{"formula": "tau-MnAl", "sg": "P4/mmm", "case": "(101) surface", "xc": "RPBE", "adsorption energy of Cl by RPBE [eV]": -1.11}
{"formula": "niccolite (nickel arsenide)", "case": "(10-10) surface plane", "xc": "RPBE", "adsorption energy of Cl by RPBE [eV]": -0.07}